Ga$_4$In$_2$P$_3$Sb$_3$ (P3m1, #156) by PET-OMat-S (machine-learned potential) => single-crystal elastic constant C44 25.94 GPa, Voigt-Reuss-Hill Poisson ratio ν$_{VRH}$ 0.256, estimated Vickers hardness (empirical correlation) 4.540 GPa, v$_L$ (polycrystal) 4.317 km s⁻¹, transverse elastic wave velocity in the polycrystal 2.472 km s⁻¹, θ$_D$ from the mean sound velocity 271.9 K
GaNiPdSc (F$\bar{4}$3m, #216) by r²SCAN => single-crystal elastic constant C44 53.96 GPa, Voigt-Reuss-Hill Poisson ratio ν$_{VRH}$ 0.382, v$_L$ (polycrystal) 4.961 km s⁻¹, transverse elastic wave velocity in the polycrystal 2.170 km s⁻¹, θ$_D$ from the mean sound velocity 297.2 K
BaOTeZn (P6$_3$mc, #186) by PET-OMAD-S (machine-learned potential) => single-crystal elastic constant C44 23.19 GPa, Voigt-Reuss-Hill Poisson ratio ν$_{VRH}$ 0.282, v$_L$ (polycrystal) 3.641 km s⁻¹, transverse elastic wave velocity in the polycrystal 2.007 km s⁻¹, θ$_D$ from the mean sound velocity 227.5 K
HfThF8 (I-4m2) by PET-MAD-S 1.6 (machine-learned potential) => single-crystal elastic constant C44 22.76 GPa, Voigt-Reuss-Hill Poisson ratio ν$_{VRH}$ 0.355, v$_L$ (polycrystal) 3.806 km s⁻¹, transverse elastic wave velocity in the polycrystal 1.803 km s⁻¹, θ$_D$ from the mean sound velocity 252.8 K